First-principles data

compound  space group  case  lab value  functional  remark  result
AlPO4  I-4  -  AlPO4 (rhombohedral): density 2.56 g/cm³ (298 K)  DFT-HSE06  -  theoretical lowest direct bandgap 7.54 eV; calculated density 2.13 g/cm3; energy relative to the most stable decomposition products -104 meV per atom
Li2AgSb  F-43m  -  -  DFT-HSE06  -  theoretical lowest direct bandgap 0.84 eV; calculated density 5.59 g/cm3; energy relative to the most stable decomposition products -37 meV per atom
CsAgH2  P4/mmm  -  -  r2SCAN+rVV10  -  theoretical lowest direct bandgap 2.69 eV
CsPt2Se3  R-3m  non-spin-polarized  -  r2SCAN+rVV10  -  theoretical lowest direct bandgap 1.20 eV
RbAs4O6Br  R3m  -  -  DFT-HSE06  -  theoretical lowest direct bandgap 4.69 eV
WOBr3  Immm  -  -  DFT-HSE06  -  theoretical lowest direct bandgap 1.29 eV
InGaTeO6  P312  -  -  DFT-HSE06  -  theoretical lowest direct bandgap 2.15 eV; calculated density 6.95 g/cm3
KMgP  P4/nmm  -  -  DFT-HSE06  -  theoretical lowest direct bandgap 2.54 eV; calculated density 2.09 g/cm3; energy relative to the most stable decomposition products -164 meV per atom
Pr(OH)3  P63/m  -  -  DFT-HSE06  4f levels left out  theoretical lowest direct bandgap 5.41 eV
RhAsSe  P213  -  -  DFT-HSE06  -  theoretical lowest direct bandgap 1.97 eV
Zn2Al3Sb3Se2  R3m  -  -  DFT-HSE06  -  theoretical lowest direct bandgap 0.89 eV; calculated density 4.50 g/cm3; energy relative to the most stable decomposition products 33 meV per atom
LiSr2MnH6  P-3m1  -  -  DFT-HSE06  -  theoretical lowest direct bandgap 3.20 eV
RbI2Br  Pnma  -  -  DFT-HSE06  -  theoretical lowest direct bandgap 2.79 eV; theoretical energy gap including spin-orbit interaction 2.54 eV
Sr2GaSbO6  I4/m  -  density 6.22 g/cm³ (tetragonal)  DFT-HSE06  -  theoretical lowest direct bandgap 3.31 eV; calculated density 6.32 g/cm3
Au2GeS3  Cmc21  -  -  DFT-HSE06  -  theoretical lowest direct bandgap 1.41 eV
B3PS2  R3m  -  -  DFT-HSE06  -  theoretical lowest direct bandgap 3.59 eV